| Formula | Symmetry | Functional | States at the Fermi level [per eV per atom] |
|---|---|---|---|
| L12 Pt3Pb | - | r2SCAN meta-GGA | 0.29 |
| La5Bi4Te | Immm, orthorhombic | r²SCAN+rVV10 | 0.29 |
| HfZrZn2Ga2 | P-3m1 | r2SCAN meta-GGA | 0.33 |
| Sc2Pt4Si3 | Cmce, orthorhombic | r2SCAN meta-GGA | 0.31 |
| La2NiPt3Ge4 | P-4m2, tetragonal | r2SCAN meta-GGA | 0.58 |
| NiPtSi2 | P21/m, monoclinic | r2SCAN meta-GGA | 0.34 |
| Y3GaS | Cmcm, orthorhombic | r²SCAN+rVV10 | 0.57 |
| Y10Ga3Sb3 | P-62m, hexagonal | r2SCAN meta-GGA | 0.46 |
| LaPd2Ga4 | Pnma | r2SCAN meta-GGA | 0.36 |
| Au5In4Al | P1 | r2SCAN meta-GGA | 0.31 |
| Mg2Ir5B2As | P4/mbm, tetragonal | r2SCAN meta-GGA | 0.27 |
| Mg4AgZn3 | R-3m, rhombohedral | r2SCAN meta-GGA | 0.29 |